{"compound": "V₃W₃N₄", "space_group": "P4mm, No. 99", "system": "Va_{V}× (site 2 of 3), supercell size: 40 atoms, reference: pure elements", "method": "HSE06", "remark": "doubtful: it includes the strain energy of another functional's geometry", "ΔE_f [eV]": 2.39}